{"compound": "FrLi3S2 (francium lithium sulfide)", "space_group": "P-3m1", "system": "+2% biaxial strain in the (10-10) plane", "method": "DFT (r2SCAN)", "c lattice constant [Å]": 6.705, "mass density [g/cm^3]": 2.476, "average distance from each atom to its closest neighbor [Å]": 2.506, "minimum first-shell distance around S [Å]": 2.230, "maximum first-shell S–neighbour separation r_max [Å]": 2.232}